SevenNet-0 (machine-learned potential) predicts that Sc3Al2N5 in C2/m has a V/N of 10.4 Å³ per atom.
revPBE gives a slab cut parallel to the (111) plane of In (around 9 angstroms thick, outermost indium swapped out for tantalum) a D(E) averaged from about 0.2 eV below to about 0.2 eV above E_F of 1.309 states/eV per atom.